DFT results

Co-site S at the commensurate CoAl(110)/3C-SiC(111) heterointerface, Si-terminated on the SiC side, interfacial solute density of one atom per 0.90 nm², 8:11 surface cells in coincidence at 12.4°, SiC side strained by 3.1% and -3.3% by r2SCAN (remark: not checked against measurements; an idealized interface, with no sites tried inside the SiC; the host has moments that may be an artifact; the interface was relaxed in a higher electronic state) => E_seg,FS (substitutional site in bulk CoAl, solute on the CoAl fracture surface, negative if favourable) -4.55 eV